{"formula": "MoSe2", "case": "2D sheet, biaxial strain ε_∥ = +2%", "xc": "LDA", "remark": "without LO-TO splitting", "highest zone-center phonon [cm-1]": 355}